Calculations on Ni(CH3NC(CH2)NCH3) adsorbed on Si-terminated NiSi2(111) with rev-vdW-DF2 (remark: some starts fell apart, so it may be short-lived) yield a Ni-N bond length within the adsorbate of 2.06 Å.